DFT results

| formula | space group | system | theory | remark | result |
|---|---|---|---|---|---|
| W_Ru substitutional defect at the Σ7 (321)[-111] symmetric tilt GB in RuAl (CsCl type) | - | solute swapped for a Ru atom 2.9 Å from the plane of the boundary, one per 1.00 nm² of boundary area | r²SCAN | not checked against measurements | segregation energy from a substitutional site in bulk RuAl (negative if bound) -0.40 eV |
| amorphous In-Zn-O with In:Zn = 5:1 | - | O atom (bonded to 4 In; 2.50 Å from the defect) at an O vacancy holding one H (charge -1; as H on metal; the missing O was bonded to 4 In; nearest metals In at 2.0 Å, In at 2.2 Å, In at 2.3 Å, In at 2.4 Å and Zn at 3.3 Å) | HSE06 on r2SCAN geometries | such values missed their lab check; a learned potential made the glass; it may ionize in a larger cell; metals trap two of the electrons, and in HSE06 such forms are almost never as stable as charge +1 | quadrupole coupling C_Q of ¹⁷O 1.91 MHz |
| HfO2 with an amorphous structure | - | reaction Hf-O + H2S → Hf-SH + H-O of one molecule with one Hf-O bond, single site chosen for a low-energy TS and product: bond length 2.08 Å, Hf under attack bound to 6 O, departing O bound to 3 Hf with angles of 106° and 147° to that bond | PBE0-D3(BJ) on r2SCAN+rVV10 geometries | a learned potential made the glass; the attacked bond doesn't fully break | calculated gap of the cell at Γ (in the product) 5.89 eV |
| monoclinic ZrO2 | P21/c | Hf_Zr–N_O, charge 0, spin 1/2, on the O site with 3 Zr at a mean 2.09 Å, about C1 symmetry, nucleus: Zr with 6 O at 2.04 to 2.27 Å and 1 N at 2.20 Å, 2.2 Å from the atom with the most spin | DD-PBE0 on HSE06 geometries | this charge is never the stable one | quadrupole coupling eQVzz/h of ⁹¹Zr -28.5 MHz; net spin on the atom (in its Voronoi cell) -0.007 electrons |
| tungsten silicide (W5Si3) | I4/mcm | W5Si3-type, (110)[1-11] shear, other stress components relaxed | r²SCAN | - | strain energy (at 21% shear strain) 222.0 meV/atom; strain energy (at 22.8% shear strain) 251.1 meV/atom; strain energy (at 24.5% shear strain) 280.7 meV/atom |
| wurtzite AlN | - | S_N–N_i, lowest formation energy configuration for each q | r²SCAN | the pair may not be bound; not checked against measurements | lowest principal value of the elastic dipole (positive if it expands the crystal) (charge +1, Fermi level at the valence band top) 18.3 eV; middle principal value of the elastic dipole (positive if it expands the crystal) (charge +1, Fermi level at the valence band top) 24.9 eV; highest principal value of the elastic dipole (positive if it expands the crystal) (charge +1, Fermi level at the valence band top) 28.2 eV |
| H_i near HfO2/In-terminated InAs(001) | - | 2.1 Å into the InAs from interface 1, the upper cation-terminated (001) face of InAs against HfO2, bonded to 1 As at charge +1, bonded to 1 In at charge -1 | HSE | one site in one model; one charge is only metastable; this method missed its lab check; includes rebonding | vertical level above valence band of InAs (charge 0 to +1) 0.81 eV; relaxation energy after the vertical transition (charge 0 to +1) 0.37 eV; mass-weighted displacement ΔQ between the charge states (+1/0) 14.4 amu^½ Å |
| tantalum nitride (Ta2N) | P-31m | P_i, ground-state site, P displaces host N from its site, 6-fold Ta coordination, ejected N off the lattice, P from gaseous P2 | RPBE on rescaled r2SCAN geometries | not checked against measurements; the lowest interstitial has a host atom off its site, which may take a high barrier to reach; in the undisturbed crystal it would dissolve less, bind to vacancies more strongly and perhaps move faster | solution energy (without zero-point energy) 1.67 eV; solution energy (with zero-point energy from r2SCAN) 1.74 eV |
| Re | P63/mmc | O migration by the interstitial mechanism, at the highest saddle for diffusion in three dimensions, O next to 4 Re | r²SCAN | - | vibrational energy ħω of O in the fixed host (lower of two modes across the path) 72 meV; vibrational energy ħω of O in the fixed host (higher of two modes across the path) 85 meV |
| bare β-Si3N4(0001) | - | N atom (bonded to 2 C and W, and to Si of the surface; one of 2 alike) of intact adsorbed W(NtBu)2(NMe2)2, coverage 0.67 per nm² | r2SCAN ΔSCF on r2SCAN+rVV10 geometries | not checked against measurements; the surface is metastable, as it has a lower form; partly dissociated, with a bond stretched by over 18% | core-level N 1s binding-energy shift (relative to N bonded to 2 C and W in gaseous W(NtBu)2(NMe2)2) 1.46 eV; initial-state part of the N 1s shift (relative to N bonded to 2 C and W in gaseous W(NtBu)2(NMe2)2) 2.56 eV; final-state (screening) part of the N 1s shift (relative to N bonded to 2 C and W in gaseous W(NtBu)2(NMe2)2) -1.10 eV |
| Fe adatom on Mo(211) | - | - | r2SCAN+rVV10 | the slab's magnetism may be an artefact | distance to the nearest Mo atom (at the easiest hop's saddle) 2.41 Å; height above the clean surface's outermost atom (at the easiest hop's saddle) 1.20 Å; Bader charge (at the easiest hop's saddle) -0.01 e; magnitude of its Hirshfeld spin moment (at the easiest hop's saddle) 3.16 μB |
| Tb-doped polar orthorhombic ZrO2 (Pca2₁) with Tb on 18.8% of cation sites and charge-compensating vacancies on 4.69% of O sites | - | no applied stress, one SQS realization with cell contents Zr26Tb6O61 | r²SCAN | not checked against measurements; the polar phase is strongly distorted; a more distorted form of the stress-free polar phase is lower | lattice constant a 5.268 Å; lattice constant b 5.149 Å; lattice constant c 5.184 Å |
| interstitial Cu near the interface of amorphous SiO2 on amorphous InGaZnO4 | - | 0.2 Å into the amorphous InGaZnO4 from interface 2, bonded to 4 O at charge +3, bonded to 2 O at charge +1 | HSE | one site in one model | net spin moment (charge state +3) 0.00 μB; length of the Cu atom's shortest bond, to O (charge state +3) 1.742 Å; intrinsic atomic orbital (IAO) charge of the Cu atom (charge state +3) 1.44 e; largest Hirshfeld spin of one atom, on Cu (charge state +3) 0.21 μB |
| clean W(110) | - | surface W atom (bonded to 10 W, and to S of the adsorbate; level with the adsorbate-free surface's top heavy atom; one of 3 alike) beside reacted SOCl2 (split into S (on W), O (on W) and 2 × Cl (on W)), 0.88 nm⁻² coverage | RPBE ΔSCF on r2SCAN+rVV10 geometries | its lab check passed, but had no case like this; other products may be lower | core-level W 4f7/2 binding energy (from the Fermi level, calibrated to one measured line) 31.26 eV; core-level W 4f7/2 binding-energy shift (relative to the substrate's own line) -0.13 eV |
| zincblende GaAs | - | Pt_Ga, charge -2, spin 1/2, about Cs symmetry, nucleus: Ga with 4 As at 2.42 to 2.47 Å, 3.89 Å from the atom with the most spin | HSE | - | net spin on the atom (in its Voronoi cell) 0.019 electrons; net s spin on the atom (in its PAW sphere) 0.007 electrons; net p spin on the atom (in its PAW sphere) 0.008 electrons; net d spin on the atom (in its PAW sphere) 0.002 electrons |
| LaAlO3 with an amorphous structure | - | one H2O molecule, diffusion bottleneck in a single cell, its center 1.14 Å from the closest atom of the guest-free glass, closest contact d(H–O) = 1.40 Å | r2SCAN+rVV10 | not checked against measurements; a learned potential made the glass; bonds of the glass change; for the intact gas, which may also react with the glass; the gas reacts beyond the saddle; one of the path's saddles is unconfirmed, so the barrier may be too low; a lower path may be missing | barrier to permeation (highest point of the easiest path through the glass, relative to the free gas) 1.53 eV; barrier to diffusion (highest point of the easiest path through the glass, relative to the lowest site) 2.66 eV; zero-point correction to the barrier to permeation 0.10 eV |